Simulation summary

| Crystal | Symmetry | Theory | Remark | Result | experiment |
|---|---|---|---|---|---|
| β-W(100)/cubic LaNi2(110) interface, fit 3 | - | r2SCAN+rVV10 | - | interface separation energy 3.99 J m-2; shortest distance across the interface 2.40 Å; work function difference (W minus LaNi2) 1.64 eV | - |
| a-SiO1.71N0.19 in contact with GaN | - | dielectric-dependent PBE0 | a learned potential made the glass | theoretical forbidden gap width of the dielectric 8.55 eV | - |
| CrTe2 bilayer | - | r2SCAN+rVV10 | this method failed a lab check: work of separation | separation work 0.509 J m-2 | - |
| cubic BAs(111)B/hexagonal InN(10-10) interface | - | r2SCAN+rVV10 | - | interface separation energy 2.77 J m-2; shortest distance across the interface 1.47 Å; interfacial dipole energy 0.826 eV | - |
| Mo0.25W0.75Se2/MoSSe vdW heterojunction | - | r2SCAN+rVV10 with HSE06 band edges | - | conduction-band offset (Mo0.25W0.75Se2 minus MoSSe) 0.0574 eV | - |
| Ga(010)/Ta2O5(111) interface | - | r2SCAN+rVV10 | this method failed a lab check: a work of adhesion's change between two substrates | work of interfacial separation per unit area 0.780 J m-2; adhesion work (no more than twice the surface energy of the metal) 0.777 J m-2; Young contact angle θY 114 degrees | - |
| Zn0.375Cd0.625S0.0625Se0.9375–Al0.125Ga0.875As0.5Sb0.5 heterointerface, strained to ZnS0.25Te0.75 (110) | - | HSE06 with spin–orbit coupling | this method failed a lab check: barrier for electrons | conduction-band offset (Al0.125Ga0.875As0.5Sb0.5 minus Zn0.375Cd0.625S0.0625Se0.9375) 0.467 eV | - |
| P4/mmm NbRu(111) on P63/mmc Ru(10-10) | - | r2SCAN+rVV10 | - | interface separation energy 5.21 J m-2; shortest distance across the interface 2.47 Å; work function difference (NbRu minus Ru) -0.431 eV | - |
| fcc Co(111)/fcc Pt(111) interface | - | r2SCAN+rVV10 | - | interface separation energy 4.59 J m-2; shortest distance across the interface 2.42 Å; work function difference (Co minus Pt) -0.524 eV | - |
| rhombohedral KLaO2(0001)/cubic ZrO2(111) interface | - | r2SCAN+rVV10 | - | interface separation energy 0.301 J m-2; shortest distance across the interface 3.09 Å; interfacial dipole energy -1.63 eV | - |
| InAs–AlSb heterointerface, strained to InAs0.75P0.25 (110) | - | HSE06 with spin–orbit coupling | - | conduction-band offset (AlSb minus InAs) 1.15 eV; valence-band offset (InAs minus AlSb) -0.298 eV; theoretical Eg(InAs) 0.332 eV; theoretical Eg(AlSb) 1.19 eV | the interface of AlSb with InAs: conduction band offset 1.35 eV (in size), valence band offset 0.13 eV (in size) |
| Y3Ge5 deposited on InP(100) | - | r2SCAN | - | interfacial energy -0.278 J m-2 | - |
| hexagonal NbN(10-11)/rhombohedral Bi2Te2Se(0001) interface | - | r2SCAN+rVV10 | this method failed a lab check: work of separation | interface separation energy 1.51 J m-2 | - |
| K5Na3Ta3Nb5O24 | P1 | r2SCAN | - | crystal density 5.42 g cm⁻³; energy above the lowest-energy combination of other phases 12 meV/atom; atomization energy per atom 6.10 eV atom⁻¹ | - |
| Ni7Co4Fe(001) surface | No. 2 | r2SCAN | - | ΔE_H2O* (r2SCAN) -0.53 eV | - |
| I41/amd Sn(100) on P42/mnm MgF2(110) | - | r2SCAN+rVV10 | - | shortest distance across the interface 2.58 Å; interfacial dipole energy 0.0311 eV | - |